DFT results

C1 Hf2 N3 Ti2 in No. 44 / PBEsol / density of electronic states g(E) within roughly 0.2 eV on either side of the Fermi level 0.326 states/eV per atom / modulus of rigidity (Hill average) 187.9 GPa / isotropic Young's modulus in the Voigt–Reuss–Hill (VRH) scheme 458.6 GPa / Voigt-Reuss-Hill Poisson ratio ν$_{VRH}$ 0.220 / longitudinal sound velocity v$_{l}$ (polycrystalline) 7.276 km s⁻¹ / polycrystalline shear wave velocity 4.358 km s⁻¹
Pt1 Zn2 in No. 164, lattice fixed to that of PtAu$_{2}$ / vdW-DF-C09 / density of electronic states g(E) within roughly 0.2 eV on either side of the Fermi level 0.469 states/eV per atom / mean magnitude of the group velocity on the Fermi surface 7.647 10⁵ m/s